First-principles data

| formula | space group | case | method | remark | result |
|---|---|---|---|---|---|
| first transition state in the aqueous cleavage of the Si-Si bond of SiH2(OH)-SiH2BH3⁻ (a cluster model of boron-doped silicon) by F⁻ | - | 3 further explicit waters, etchant at 1 mol/L, associative path; at this point: Si-F forms | B3LYP-D4/C-PCM | continuum solvation is poor at so high a charge | Si–Si distance to the leaving group 2.347 Å; imag. freq. (abs. value) 104 cm-1; Si···F distance for the bond being formed 2.295 Å; angle θ between the incipient bond and the bond to the leaving group (LG) 85 ° |
| α-Al2O3 | - | carbon dopant on an aluminum site, charge +3, spin 1, about C1 symmetry, nucleus: O with 4 Al at 1.88 to 2.05 Å, 2.41 Å from the atom with the most spin | DD-PBE0 on HSE06 geometries | - | ¹⁷O isotropic hyperfine coupling constant -15.9 MHz; uniaxial hyperfine constant b of the oxygen-17 nucleus (A∥ = a + 2b) -15.2 MHz; ¹⁷O quadrupole coupling constant -1.26 MHz; local spin population from Voronoi analysis 0.173 electrons |
| α-quartz SiO2 | P3221 | Sn on Si's site next to interstitial O, charge +1, spin 1/2, about C1 symmetry, nucleus: Si with 4 O at 1.60 to 1.62 Å, 4.33 Å from the atom with the most spin | r2SCAN on HSE06 geometries | the isotropic part lacks core polarization | isotropic hyperfine constant a(²⁹Si) 0.86 MHz; ²⁹Si anisotropic hyperfine parameter b (with A∥ = a + 2b) -0.17 MHz |
| antipolar orthorhombic (Pbca) Hf0.5Zr0.5O2 with In on 12.5% of the cation sites and compensating vacancies on 3.12% of the O sites | - | stress-free, one quasi-random Hf14Zr14In4O62 cell | r2SCAN+rVV10 | - | average effective coordination number of O 3.4; mean interatomic distance from O to its bonded neighbors 2.138 Å |
| monoclinic HfO2 | P21/c | Si on Hf's site next to a vacancy of O, charge -1, spin 1/2, on the O site with 3 Hf at a mean 2.08 Å, about C1 symmetry, nucleus: Hf with 7 O at 2.03 to 2.25 Å, 3.41 Å from the atom with the most spin | DD-PBE0 on HSE06 geometries | the isotropic part lacks core polarization | isotropic hyperfine coupling constant of ¹⁷⁷Hf 17.7 MHz; ¹⁷⁷Hf anisotropic hyperfine parameter b (A∥ = a + 2b) 0.86 MHz |
| low-density a-InGaZnO4 model with ρ = 4.75 g·cm⁻³ | - | O atom (bonded to 2 In and 1 Zn; 3.81 Å from the defect) at an O vacancy holding two H (charge +2; as one H on metal and a hydroxyl; the missing O was bonded to 2 In, 1 Ga and 1 Zn; nearest metals Ga at 1.9 Å, In at 2.2 Å, In at 2.6 Å, Zn at 2.6 Å and Zn at 3.5 Å) | LAK on r2SCAN geometries | such values missed their lab check; a learned potential made the glass | C_Q (e²qQ/h) of ¹⁷O 4.64 MHz |
| F in place of one Ti atom in the top plane of the Si/Ti-terminated C54-TiSi2(131) surface | - | axes a < b < c, F relaxes off the site | RPBE on rescaled rev-vdW-DF2 geometries | the same calculation in rev-vdW-DF2 missed its lab check on pure metals; metastable, as the impurity lies lower away from the site; reference state: a host atom moved far off its site | seg. energy (ref. like site at depth 4.6 Å, negative favors this site) -3.61 eV |
| bare Mo(110) slab | - | MoO2Cl2 adsorbed on a full inhibitor layer of ethanethiol (bound by EtSH → C2H5S* + ½ H2; 5.9 per nm²), lateral cell area 1.54 nm², under 10 Pa of gas | transition-state theory on rev-vdW-DF2//r2SCAN+rVV10 | not checked against measurements; it binds more strongly between the inhibitors; the adsorbed precursor is ionized, so this holds only at about one per cell; with estimated vibrations | log₁₀ of the equilibrium fractional surface coverage of the undissociated molecule at 400 °C, reactions excluded -5.4 |
| hydrogen-occupied oxygen vacancy (one H) in a-In-Ga-Zn-O, metal atomic ratio In:Ga:Zn = 10:1:1 | - | +1 charge state, H–In bond lengths 1.85 Å and 2.08 Å, shortest H···O distance 2.56 Å | DFT (r2SCAN) | a learned potential made the glass; this method's wavenumbers just missed their lab check | highest harmonic vibrational frequency of H 1432 cm-1; Bader charge of H -0.47 e |
| gaseous NCO | - | name: the neutral radical of the isocyanato ligand | r2SCAN-D4//ωB97X-D3(BJ) | - | adiabatic IE 11.73 eV |
| N_O in amorphous In-Ga-Zn-O (In:Ga:Zn = 4:1:1) | - | parent site O, CN = 4: Ga (2.07 Å), In (2.18, 2.19, 2.20 Å) | HSE06 (relaxed in HSE06) | a learned potential made the glass; not checked against measurements, and a related check on crystals missed; one site in one model | (0/1+) charge transition level below the CBM 0.58 eV; (1−/0) charge transition level below the CBM 0.42 eV; (1−/1+) charge transition level above the VBM 1.77 eV; (0/1+) charge transition level above the VBM 1.69 eV; (1−/0) charge transition level above the VBM 1.85 eV |
| cubic BAs | F-43m | magnesium dopant on a boron site, q = -1 | HSE06 (partly with r2SCAN force constants) + T-matrix | not checked against measurements | frequency of resonant phonon scattering 3.2 THz |
| 4H-SiC | P63mc | oxygen dopant on a carbon site, 4H polytype, charge +2, on the C site with 4 Si at 1.88 to 1.90 Å, atom: C with 4 Si at 1.84 to 1.93 Å, 3.1 Å from the defect | PBEsol ΔSCF on r2SCAN geometries | such values missed their lab check | C 1s binding energy shift with respect to the corresponding site in the pristine bulk 0.95 eV; ΔEB(C 1s) relative to the perfect-crystal C site average 0.98 eV |
| amorphous indium gallium zinc oxide with an atomic ratio of In:Ga:Zn = 2:1:2 | - | O atom (bonded to 1 In, 2 Ga and 1 Zn; to 2 Ga and 1 Zn without the defect; 3.84 Å from the defect) at an O vacancy (charge +2; the missing O was bonded to 2 In and 1 Zn; nearest metals In at 2.1 Å, In at 2.4 Å, Zn at 2.7 Å, Ga at 3.1 Å and Zn at 3.4 Å) | HSE06 on r2SCAN geometries | such values missed their lab check; a learned potential made the glass | C_Q (e²qQ/h) of ¹⁷O 2.64 MHz |
| Cu(111) (clean) vs. a-SiO2 (4.1 OH nm⁻²) | - | initial uptake of isopropoxodimethylaluminium after the inhibitor bis(dimethylamino)dimethylsilane (100 Pa; a full layer wherever it stays), precursor supplied at 10 Pa | transition-state theory on rev-vdW-DF2//r2SCAN+rVV10 (no better than guessing on published processes) | this method missed its lab check on sticking probabilities; first steps on ideal surfaces, not a film's selectivity; one patch of a glass that a learned potential made; the reference surface relaxed to a lower form; the slab has a lower form; this approach missed its lab check on selectivity; uptake on Cu(111) may be too high; uptake on SiO2 is rough | log10(R_Cu(111)/R_SiO2) for uptake at 150 °C 2.0 |
| gas-phase reaction Li(Me-amd) + H2O → Li(OH) + HMe-amd | - | Me-amd: N,N'-dimethylacetamidinato | PBE0-D3(BJ) | - | transition-state imaginary wavenumber (magnitude) 129 cm-1; TS O-H bond distance (cleaving bond) 1.052 Å; TS Li-N bond distance (cleaving bond) 2.284 Å; d(N-H) of the forming bond in the transition state 1.544 Å; d(Li-O) of the forming bond in the transition state 1.862 Å |